Computed values

Task: estimate the r²SCAN + T-matrix and Boltzmann transport result for As on O's site in bixbyite In2O3 (space group Ia-3) (charge +3, As relaxed off the site, like an interstitial beside a vacancy, no free-carrier scattering, 1e20 defects/cm³) (remark: this method missed its lab check on dopants that give free carriers; the defect's scattering is probably a little low).
Answer: lattice thermal conductivity at room temperature with defect scattering from force-constant changes only 7.78 W m-1 K-1